Computed values

titanium vanadium molybdenum nitride (Ti$_2$VMo$_5$N$_4$) in #25, neutral titanium vacancy (Vac$_{Ti}$) (site 2 of 2), 24-atom cell, from the pure elements
functional: TPSS
remark: doubtful: it includes the strain energy of another functional's geometry
formation energy E$_f$: 3.7 eV

V3Ni in Pm-3n, Nb substituting for V, 1 in 24
functional: r²SCAN
lattice parameter along the a axis: 4.656 Å
average of the 14 shortest interatomic distances from the doping site: 2.745 Å
relative change in mean atomic volume: 1.335 %

YSc4In3N8 in C2/m, C substituting for N (next to 2 In, 2 Sc and 2 Y), 1 in 16
functional: r²SCAN+D3(BJ)
net μ$_{spin}$ per cell: 0.914 μB
maximum local spin moment: 0.383 μB

In3Sn3Se8 in R-3m, Cl substituting for Se (next to 1 In and 3 Sn), 1 in 16
functional: LDA
remark: doubtful: it includes the strain energy of another functional's geometry
substitutional energy: -1.5 eV

GaB2P3 in Imm2, (100) surface, 5.1 Å film
functional: GGA-PBEsol
specific surface energy: 1.4 J m⁻²

Rh2O3(II)-type Fe2O3 in Pbcn, Se substituting for O (site 1 of 2), 1 in 24
functional: HSE
remark: doubtful: the cells may be in different spin or electronic states, so their differences needn't come from the stated change
calculated widest gap in the density of states around E$_F$: 1.254 eV
calculated energy gap between occupied and unoccupied states: 1.254 eV
observed: undoped Fe2O3 (R-3c): band gap 2.3 eV

Mo5Si3 in C2/c, Au substituting for Mo (6-fold site), 1 in 20
functional: MS-PBEl
electronic DOS in a window of about ±0.4 eV centered on the Fermi energy: 0.644 states/eV per atom

tantalum niobium vanadium carbide (TaNb$_3$V$_2$C$_3$) in #156
functional: r²SCAN
lattice parameter along the a axis: 3.058 Å
length of lattice vector c: 14.46 Å